First-principles data

According to r2SCAN, monoclinic Cu2GaNi2 (C2/m, no. 12) has a mean atomic volume of 11.4 Å^3/atom. According to r2SCAN+rVV10, monoclinic AuSeTe2Y4 (P2/m, no. 10) has a mean atomic volume of 27.1 Å^3/atom. According to r2SCAN, rhombohedral C3Ta4 (R3m, no. 160) has a mean atomic volume of 12.3 Å^3/atom. According to r2SCAN, tetragonal Cs2F5OTc (I4mm, no. 107) has a mean atomic volume of 20.9 Å^3/atom.